[transition-state theory on ωB97M-V//r2SCAN+rVV10] Si(001)-(2×1):H, reaction GeCl4(g) + H* → GeCl3* + HCl(g) (exchange with a surface group; the two bonds swap partners) at a surface Si atom, 2.36 nm² cell (remark: not checked against measurements): log10 of the rate of crossing the barrier in s⁻¹ (from the gas at 1 Torr, per free site, 400 °C) = -8.1, log10 of the rate of crossing the barrier in s⁻¹ (from the gas at 1 Torr, per free site, 600 °C) = -5.6, log10 of the rate of crossing the barrier in s⁻¹ (from the gas at 1 Torr, per free site, 800 °C) = -3.9, log10 of the rate of crossing the barrier in s⁻¹ (from the gas at 1 Torr, per free site, 1000 °C) = -2.7, log10 of the rate constant of crossing the barrier in s⁻¹ (from the adsorbed state, 400 °C) = 0.1, log10 of the rate constant of crossing the barrier in s⁻¹ (from the adsorbed state, 600 °C) = 3.1
[transition-state theory on rev-vdW-DF2//r2SCAN+rVV10] Si0.5Ge0.5(100)-(2×1), with one H on each dimer atom, etch step H2O2(g) → H2O (near the surface, with no covalent bond to it) + O (on the site's own Si and its neighbour Ge), with the surface's Si-Ge (the named bond) parted (the first reaction of H2O2 near the Si-Ge dimer bond of (*Ge)(*GeH)(*Si)SiH), at a site where one Si atom starts bonded to H at 1.49, Si at 2.36, Ge at 2.40, Ge at 2.45 Å, 1.22 nm² cell (remark: r2SCAN+rVV10 missed its lab check on barriers; another bond may react more easily; one random arrangement of the alloy): log10 of the rate of crossing the barrier in s⁻¹ (from the gas at 1 Torr, per free site, 25 °C) = -3.2, log10 of the rate of crossing the barrier in s⁻¹ (from the gas at 1 Torr, per free site, 250 °C) = -0.8, log10 of the rate of crossing the barrier in s⁻¹ (from the gas at 1 Torr, per free site, 600 °C) = 0.7, log10 of the rate constant of crossing the barrier in s⁻¹ (from the adsorbed state, 25 °C) = 3.4, log10 of the rate constant of crossing the barrier in s⁻¹ (from the adsorbed state, 250 °C) = 7.0
[transition-state theory on rev-vdW-DF2//r2SCAN+rVV10] amorphous Si3N4 substrate covered with NH2 at 4.3 per nm² and NH at 4.3 per nm², etch step (*N)3Si(NH2) + HF(g) → (*N)2SiF(NH2) + *NH (HF breaking the Si-N back bond, with a neighbouring group of the surface as the proton's relay), at the Si that starts bonded to N at 1.73, N at 1.73, N at 1.79 and N at 1.79 Å, whose 1.79 Å bond breaks, 1.16 nm² cell (remark: r2SCAN+rVV10 missed its lab check on barriers; a higher saddle may lie on the way; its edge-sharing tetrahedra may be unusually reactive; one patch of a glass that a learned potential made; one site of one small amorphous model; the surface is metastable, as it has a lower form): log10 of the rate of crossing the barrier in s⁻¹ (from the gas at 1 Torr, per free site, 250 °C) = -2.8, log10 of the rate of crossing the barrier in s⁻¹ (from the gas at 1 Torr, per free site, 600 °C) = -1.1, log10 of the rate constant of crossing the barrier in s⁻¹ (from the adsorbed state, 25 °C) = -11.9, log10 of the rate constant of crossing the barrier in s⁻¹ (from the adsorbed state, 250 °C) = -1.8, log10 of the rate constant of crossing the barrier in s⁻¹ (from the adsorbed state, 600 °C) = 3.5
[transition-state theory on rev-vdW-DF2//r2SCAN+rVV10] Ru(0001), with a quarter layer of O in hcp hollows (2×2), reaction H2O → OH* + H* (dissociative adsorption), 1.01 nm² cell (remark: r2SCAN+rVV10 missed its lab check on barriers): log10 of the rate of crossing the barrier in s⁻¹ (from the gas at 1 Torr, per free site, 100 °C) = 4.3, log10 of the rate of crossing the barrier in s⁻¹ (from the gas at 1 Torr, per free site, 200 °C) = 3.9, log10 of the rate of crossing the barrier in s⁻¹ (from the gas at 1 Torr, per free site, 300 °C) = 3.7, log10 of the rate of crossing the barrier in s⁻¹ (from the gas at 1 Torr, per free site, 400 °C) = 3.6, log10 of the rate constant of crossing the barrier in s⁻¹ (from the adsorbed state, 100 °C) = 4.4, log10 of the rate constant of crossing the barrier in s⁻¹ (from the adsorbed state, 200 °C) = 6.1
[transition-state theory on r2SCAN+rVV10] clean Ge(111)-2×2 with adatoms, reaction SiH2Cl2(g) → SiHCl2* + H* (dissociative adsorption; SiHCl2 goes to the Ge rest atom and H to the Ge adatom) at an adatom and the nearest rest atom (bare Ge and bare Ge), 1.66 nm² cell (remark: this method missed its lab check on barriers): log10 of the rate of crossing the barrier in s⁻¹ (from the gas at 1 Torr, per free site, 300 °C) = -1.6, log10 of the rate of crossing the barrier in s⁻¹ (from the gas at 1 Torr, per free site, 400 °C) = -1.2, log10 of the rate of crossing the barrier in s⁻¹ (from the gas at 1 Torr, per free site, 500 °C) = -0.9, log10 of the rate constant of crossing the barrier in s⁻¹ (from the adsorbed state, 300 °C) = 6.2, log10 of the rate constant of crossing the barrier in s⁻¹ (from the adsorbed state, 400 °C) = 6.9, log10 of the rate constant of crossing the barrier in s⁻¹ (from the adsorbed state, 500 °C) = 7.5
[transition-state theory on r2SCAN+rVV10] adsorbate-free amorphous InGaZnO4, etch step *In + *OH + HCl(g) → *In-Cl + H2O(g) (HCl turning OH into H2O, with its Cl going to In; once the site has reacted with 1 HCl), 1.16 nm² cell (remark: not checked against measurements; one patch of a glass that a learned potential made; the products lie above the transition state; the reference surface relaxed to a lower form): log10 of the rate of crossing the barrier in s⁻¹ (from the gas at 1 Torr, per free site, 600 °C) = 4.3, log10 of the rate constant of crossing the barrier in s⁻¹ (from the adsorbed state, 25 °C) = 6.6, log10 of the rate constant of crossing the barrier in s⁻¹ (from the adsorbed state, 250 °C) = 9.0, log10 of the rate constant of crossing the barrier in s⁻¹ (from the adsorbed state, 600 °C) = 10.3
[transition-state theory on ωB97M-V//r2SCAN+rVV10] α-cristobalite SiO2(101) with 4.9 single Si-OH groups per nm², reaction O-SiMe2(NMe2)* + H → O-SiMe(NMe2)* + CH4 (ligand's removal by a hydrogen atom; following O-H* + SiMe2(NMe2)2 → O-SiMe2(NMe2)* + HNMe2; the grafted Si is bonded to one O of the surface), 1.63 nm² cell (remark: not checked against measurements): log10 of the rate of crossing the barrier in s⁻¹ (from the gas at 1 Torr, per free site, 100 °C) = -14.4, log10 of the rate of crossing the barrier in s⁻¹ (from the gas at 1 Torr, per free site, 200 °C) = -10.2, log10 of the rate of crossing the barrier in s⁻¹ (from the gas at 1 Torr, per free site, 300 °C) = -7.5, log10 of the rate of crossing the barrier in s⁻¹ (from the gas at 1 Torr, per free site, 400 °C) = -5.6
[transition-state theory on r2SCAN+rVV10] hydroxylated monoclinic HfO2(001) with 7.6 bridging OH/nm², reaction O-Hf(C5H5)(NMe2)2* + H2O → O-Hf(C5H5)(NMe2)(OH)* + HNMe2 (co-reactant's ligand exchange; following O-H* + HfCp(NMe2)3 → O-Hf(C5H5)(NMe2)2* + HNMe2; the grafted Hf is bonded to two O and one OH of the surface), 1.06 nm² cell (remark: this method missed its lab check on barriers; a higher saddle may lie on the way; the barrier may be largely the molecule's release from another site): log10 of the rate of crossing the barrier in s⁻¹ (from the gas at 1 Torr, per free site, 200 °C) = 2.1, log10 of the rate of crossing the barrier in s⁻¹ (from the gas at 1 Torr, per free site, 300 °C) = 2.1, log10 of the rate of crossing the barrier in s⁻¹ (from the gas at 1 Torr, per free site, 400 °C) = 2.0, log10 of the rate constant of crossing the barrier in s⁻¹ (from the adsorbed state, 100 °C) = 1.0, log10 of the rate constant of crossing the barrier in s⁻¹ (from the adsorbed state, 200 °C) = 3.5, log10 of the rate constant of crossing the barrier in s⁻¹ (from the adsorbed state, 300 °C) = 5.1
[transition-state theory on ωB97M-V//r2SCAN+rVV10] surface-fluorinated monoclinic ZrO2(-111) (F coverage: 18.0 atoms/nm²), ligand transfer F* + TiCl4 → Cl* + TiFCl3, which hands Cl to a top Zr atom (originally bonded to 5 F and 3 O), 1.33 nm² cell (remark: r2SCAN+rVV10 missed its lab check on barriers; a higher saddle may lie on the way; a lower path may exist; the products lie above the transition state; the starting site has a lower form; the surface is metastable, as it has a lower form): log10 of the rate of crossing the barrier in s⁻¹ (from the gas at 1 Torr, per free site, 150 °C) = 2.0, log10 of the rate of crossing the barrier in s⁻¹ (from the gas at 1 Torr, per free site, 250 °C) = 1.7, log10 of the rate of crossing the barrier in s⁻¹ (from the gas at 1 Torr, per free site, 350 °C) = 1.5, log10 of the rate constant of crossing the barrier in s⁻¹ (from the adsorbed state, 150 °C) = 2.8, log10 of the rate constant of crossing the barrier in s⁻¹ (from the adsorbed state, 250 °C) = 4.9, log10 of the rate constant of crossing the barrier in s⁻¹ (from the adsorbed state, 350 °C) = 6.2
[transition-state theory on HSE06-D3(BJ)//r2SCAN+rVV10] bilayer-stepped 4H-SiC(0001), otherwise H-saturated, reaction SiF4(g) → SiF3* + F* (dissociative adsorption; SiF3 goes to the C atom and F to the Si atom) at an atom of a step's edge and a top atom bonded to it (bare C and bare Si), 2.62 nm² cell (remark: r2SCAN+rVV10 missed its lab check on barriers): log10 of the rate of crossing the barrier in s⁻¹ (from the gas at 1 Torr, per free site, 1100 °C) = 2.9, log10 of the rate of crossing the barrier in s⁻¹ (from the gas at 1 Torr, per free site, 1350 °C) = 2.9, log10 of the rate of crossing the barrier in s⁻¹ (from the gas at 1 Torr, per free site, 1600 °C) = 2.8, log10 of the rate constant of crossing the barrier in s⁻¹ (from the adsorbed state, 1100 °C) = 11.4
[transition-state theory on HSE06-D3(BJ)//r2SCAN+rVV10] clean Si(001)-(2×1), reaction PH3(g) → PH2* + H* (dissociative adsorption; PH2 goes to the Si atom and H to the Ga atom) at the two atoms of one dimer (bare Si and bare Ga), 2.36 nm² cell (remark: r2SCAN+rVV10 missed its lab check on barriers): log10 of the rate of crossing the barrier in s⁻¹ (from the gas at 1 Torr, per free site, 400 °C) = 2.7, log10 of the rate of crossing the barrier in s⁻¹ (from the gas at 1 Torr, per free site, 600 °C) = 2.8, log10 of the rate of crossing the barrier in s⁻¹ (from the gas at 1 Torr, per free site, 800 °C) = 2.8, log10 of the rate of crossing the barrier in s⁻¹ (from the gas at 1 Torr, per free site, 1000 °C) = 2.9
[transition-state theory on r2SCAN+rVV10] bare Ir(111) surface, reaction NH3 → NH2* + H* (dissociative adsorption), 1.02 nm² cell (remark: this method missed its lab check on barriers): log10 of the rate of crossing the barrier in s⁻¹ (from the gas at 1 Torr, per free site, 400 °C) = 3.0, log10 of the rate constant of crossing the barrier in s⁻¹ (from the adsorbed state, 100 °C) = -3.9, log10 of the rate constant of crossing the barrier in s⁻¹ (from the adsorbed state, 200 °C) = -0.4, log10 of the rate constant of crossing the barrier in s⁻¹ (from the adsorbed state, 300 °C) = 1.9, log10 of the rate constant of crossing the barrier in s⁻¹ (from the adsorbed state, 400 °C) = 3.5
[transition-state theory on HSE06-D3(BJ)//r2SCAN+rVV10] H-covered In0.5Ga0.5P(001)-2×2, reaction PH3(g) + H* → PH2* + H2(g) (exchange with a surface group; the molecule's H atom bonds to the surface group's H atom, and the rest of the molecule stays on the surface) at a surface P atom, one H on each dimer, 1.28 nm² cell (remark: not checked against measurements; one random arrangement of the alloy): log10 of the rate of crossing the barrier in s⁻¹ (from the gas at 1 Torr, per free site, 400 °C) = -7.3, log10 of the rate of crossing the barrier in s⁻¹ (from the gas at 1 Torr, per free site, 550 °C) = -5.5, log10 of the rate of crossing the barrier in s⁻¹ (from the gas at 1 Torr, per free site, 700 °C) = -4.2, log10 of the rate constant of crossing the barrier in s⁻¹ (from the adsorbed state, 400 °C) = -1.4, log10 of the rate constant of crossing the barrier in s⁻¹ (from the adsorbed state, 550 °C) = 0.9, log10 of the rate constant of crossing the barrier in s⁻¹ (from the adsorbed state, 700 °C) = 2.5
[transition-state theory on HSE06-D3(BJ)//r2SCAN+rVV10] glassy HfF4, ligand transfer F* + BCl3 → Cl* + BFCl2, which hands Cl to a top Hf atom (originally bonded to 6 F), 1.39 nm² cell (remark: r2SCAN+rVV10 missed its lab check on barriers; a lower path may exist; much of the barrier may be the way back from a partly reacted state; one site of one small amorphous model): log10 of the rate of crossing the barrier in s⁻¹ (from the gas at 1 Torr, per free site, 150 °C) = 3.7, log10 of the rate of crossing the barrier in s⁻¹ (from the gas at 1 Torr, per free site, 250 °C) = 3.2, log10 of the rate of crossing the barrier in s⁻¹ (from the gas at 1 Torr, per free site, 350 °C) = 2.9
[transition-state theory on HSE06-D3(BJ)//r2SCAN+rVV10] bare rutile TiO2(110), etch step SOCl2(g) → Cl (on 1 Ti) + SOCl (on 1 O and 1 Ti) (SOCl2 breaking its S-Cl bond), 1.15 nm² cell (remark: not checked against measurements; sensitive to the slab's thickness): log10 of the rate of crossing the barrier in s⁻¹ (from the gas at 1 Torr, per free site, 600 °C) = 3.8, log10 of the rate constant of crossing the barrier in s⁻¹ (from the adsorbed state, 25 °C) = 6.5, log10 of the rate constant of crossing the barrier in s⁻¹ (from the adsorbed state, 250 °C) = 8.8, log10 of the rate constant of crossing the barrier in s⁻¹ (from the adsorbed state, 600 °C) = 10.1
[transition-state theory on r2SCAN+rVV10] clean GaN(0001)-(2×2) surface with Ga adatoms, reaction C3H8(g) → CH(CH3)2* + H* (dissociative adsorption; CH(CH3)2 goes to the Ga rest atom and H to the Ga adatom) at an adatom and the nearest rest atom (bare Ga and bare Ga), 1.05 nm² cell (remark: this method missed its lab check on barriers): log10 of the rate of crossing the barrier in s⁻¹ (from the gas at 1 Torr, per free site, 700 °C) = -3.4, log10 of the rate of crossing the barrier in s⁻¹ (from the gas at 1 Torr, per free site, 900 °C) = -2.4, log10 of the rate of crossing the barrier in s⁻¹ (from the gas at 1 Torr, per free site, 1100 °C) = -1.6, log10 of the rate constant of crossing the barrier in s⁻¹ (from the adsorbed state, 700 °C) = 5.5, log10 of the rate constant of crossing the barrier in s⁻¹ (from the adsorbed state, 900 °C) = 6.7
[transition-state theory on RPBE//r2SCAN+rVV10] H-covered Si(001)-(2×1) whose reaction site has one P atom directly underneath, reaction PH3(g) + H* → PH2* + H2(g) (exchange with a surface group; the two bonds swap partners) at a surface Si atom, 2.36 nm² cell (remark: not checked against measurements): log10 of the rate of crossing the barrier in s⁻¹ (from the gas at 1 Torr, per free site, 400 °C) = -11.0, log10 of the rate of crossing the barrier in s⁻¹ (from the gas at 1 Torr, per free site, 600 °C) = -7.6, log10 of the rate of crossing the barrier in s⁻¹ (from the gas at 1 Torr, per free site, 800 °C) = -5.4, log10 of the rate of crossing the barrier in s⁻¹ (from the gas at 1 Torr, per free site, 1000 °C) = -3.8
[transition-state theory on ωB97M-V//r2SCAN+rVV10] hydroxylated (111) surface of MgO with 13.1 bridging OH nm⁻², reaction O-Mg(C5H5)* + H2O → O-Mg(OH)* + CpH (co-reactant's ligand exchange; following O-H* + MgCp2 → O-Mg(C5H5)* + CpH; the grafted Mg is bonded to one O and two OH of the surface), 0.91 nm² cell (remark: r2SCAN+rVV10 missed its lab check on barriers; a lower path may exist; the products lie above the transition state): log10 of the rate of crossing the barrier in s⁻¹ (from the gas at 1 Torr, per free site, 100 °C) = -2.8, log10 of the rate of crossing the barrier in s⁻¹ (from the gas at 1 Torr, per free site, 200 °C) = -1.7, log10 of the rate of crossing the barrier in s⁻¹ (from the gas at 1 Torr, per free site, 300 °C) = -0.9, log10 of the rate of crossing the barrier in s⁻¹ (from the gas at 1 Torr, per free site, 400 °C) = -0.4, log10 of the rate constant of crossing the barrier in s⁻¹ (from the adsorbed state, 100 °C) = -0.5, log10 of the rate constant of crossing the barrier in s⁻¹ (from the adsorbed state, 200 °C) = 2.4